DFT results

PET-OMat-S (machine-learned potential) run on NbPtSi2 (P4/mmm) finished: Debye temperature (elastic) = 264.0 K